Computed values

Task: estimate the DFT-r2SCAN result for crystalline Ir3Zr on HfO2, interfacial oxygen 2 nm⁻² (remark: a learned potential made the glass).
Answer: separated-electrode WF 4.651 eV and rigid work of separation 3.435 J/m²